{"formula": "Ta2WN3", "sg": "P3", "xc": "PBEsol", "mean density of states in a window of roughly ±0.4 eV centred on E_F [states/eV per atom]": 0.385}